Computed values

compound & space group & method & result \\
\hline
yttrium selenide (YSe3) & C2, No. 5 & r2SCAN+rVV10 shifted to the HSE06 gap & refractive index at 35° from [001] at a wavelength of 589 nm 2.91; refractive index at 589 nm for light polarized at 36° to a 3.40; refractive index nb at 589 nm 3.45 \\
monoclinic sodium metathioantimonite & - & r2SCAN shifted to the HSE06 gap & refractive index nb at 589 nm 2.84; index of refraction at 589 nm approximately perpendicular to the bc-plane 3.08; refractive index at 6° from [001] at a wavelength of 589 nm 3.45 \\
selane (H2Se) & Pbcm, No. 57 & r2SCAN+rVV10 shifted to the HSE06 gap & n (E ∥ a, λ = 589 nm) 1.91; refractive index nb at 589 nm 1.98; nc(589 nm) 1.95 \\
monoclinic L-histidine (C6H9N3O2) & - & r2SCAN+rVV10 shifted to the HSE06 gap & refractive index nb at 589 nm 1.58; refractive index at 589 nm for light polarized at 20° to a 1.73; refractive index at 26° from [001] at a wavelength of 589 nm 1.78 \\
Y2O2IBr & P4mm, No. 99 & r2SCAN shifted to the HSE06 gap + SOC & refractive index for 589 nm light polarised normal to the c axis 2.15; nc(589 nm) 2.03 \\
sodium lithium cerium antimonide (NaLi2CeSb2) & P-3m1, No. 164 & r2SCAN shifted to the HSE06 gap & refractive index for 589 nm light polarised normal to the c axis 4.40; nc(589 nm) 3.26 \\
thallium yttrium indium bromide (TlYIn2Br6) & R3, No. 146 & r2SCAN+rVV10 shifted to the HSE06 gap & refractive index for 589 nm light polarised normal to the c axis 2.22; nc(589 nm) 2.17 \\
TaS2BrCl & P-1 & r2SCAN+rVV10 shifted to the HSE06 gap & refractive index n for 589 nm light polarised almost normal to the a–b plane 2.38; refractive index at 589 nm in a direction 16° from the b axis 2.52; refractive index at 589 nm for light polarized at 43° to a 2.63 \\
thallium cadmium triiodide (TlCdI3) & Pnma, No. 62 & r2SCAN+rVV10 shifted to the HSE06 gap & n (E ∥ a, λ = 589 nm) 2.54; refractive index nb at 589 nm 2.53; nc(589 nm) 2.56 \\
calcium aluminum molybdenum oxide (Ca2AlMoO6) & P2_1/c, No. 14 & r2SCAN+U shifted to the HSE06 gap & refractive index at 45° from [001] at a wavelength of 589 nm 1.99; refractive index at 589 nm for light polarized at 11° to a 2.07; refractive index nb at 589 nm 2.09 \\
VAsO2Cl & P2_1/m, No. 11 & r2SCAN+U shifted to the HSE06 gap & index of refraction at 589 nm approximately perpendicular to the bc-plane 1.99; refractive index at 10° from [001] at a wavelength of 589 nm 2.09; refractive index nb at 589 nm 2.14 \\
C6H15F4NS & P-1 & r2SCAN+rVV10 shifted to the HSE06 gap & refractive index at 589 nm in a direction 24° from the b axis 1.55; refractive index at 35° from [001] at a wavelength of 589 nm 1.61; refractive index at 589 nm for light polarized at 50° to a 1.72 \\
C8H6BrCl3O & P-1 & r2SCAN+rVV10 shifted to the HSE06 gap & refractive index at 589 nm for light polarized at 23° to a 1.62; refractive index at 589 nm in a direction 18° from the b axis 1.91; refractive index at 17° from [001] at a wavelength of 589 nm 1.97 \\
AgPuH2Cl8 & P-1, No. 2 & r2SCAN+rVV10 shifted to the HSE06 gap & refractive index at 3° from [001] at a wavelength of 589 nm 0.99; refractive index at 589 nm in a direction 11° from the b axis 2.01; refractive index at 589 nm for light polarized at 13° to a 2.23 \\
calcium bismuth oxide (CaBiO3) & C2/c, No. 15 & r2SCAN shifted to the HSE06 gap & refractive index nb at 589 nm 2.75; refractive index at 589 nm for light polarized at 40° to a 3.01; refractive index at 20° from [001] at a wavelength of 589 nm 3.05 \\
CrCl3·6H2O & R-3c & r2SCAN+U+rVV10 shifted to the HSE06 gap & refractive index for 589 nm light polarised normal to the c axis 1.65; nc(589 nm) 1.56 \\
Cs2EuP4O12 & I-4 & r2SCAN shifted to the HSE06 gap & refractive index for 589 nm light polarised normal to the c axis 1.56; nc(589 nm) 1.58 \\
C32H37BrO5 & P1 & r2SCAN+rVV10 shifted to the HSE06 gap & refractive index at 589 nm for light polarized at 43° to a 1.61; refractive index at 36° from [001] at a wavelength of 589 nm 1.76; refractive index at 589 nm in a direction 38° from the b axis 1.83 \\
CsAlThS4 & P21/m & r2SCAN+rVV10 shifted to the HSE06 gap & index of refraction at 589 nm for light polarized perpendicular to the ab-plane 2.26; refractive index nb at 589 nm 2.33; n (E ∥ a, λ = 589 nm) 2.35 \\
cesium cadmium hydride (Cs3CdH5) & I4/mcm, No. 140 & r2SCAN shifted to the HSE06 gap & refractive index for 589 nm light polarised normal to the c axis 1.80; nc(589 nm) 1.82 \\
RbTl2CuO2 & Pnnm & r2SCAN+rVV10 shifted to the HSE06 gap & n (E ∥ a, λ = 589 nm) 2.28; refractive index nb at 589 nm 2.61; nc(589 nm) 2.79 \\
sodium lead thorium sulfide (Na2Pb3ThS6) & C2/m, No. 12 & r2SCAN+rVV10 shifted to the HSE06 gap & n (E ∥ a, λ = 589 nm) 2.88; refractive index nb at 589 nm 2.88; index of refraction at 589 nm for light polarized perpendicular to the ab-plane 3.02 \\
CsFeCr2O8 & C2/m & r2SCAN+U shifted to the HSE06 gap & refractive index at 34° from [001] at a wavelength of 589 nm 2.13; refractive index at 589 nm for light polarized at 28° to a 2.14; refractive index nb at 589 nm 2.20 \\
RbFe2Se3 & Cmcm & r2SCAN+rVV10 shifted to the HSE06 gap & n (E ∥ a, λ = 589 nm) 3.32; refractive index nb at 589 nm 2.75; nc(589 nm) 3.35 \\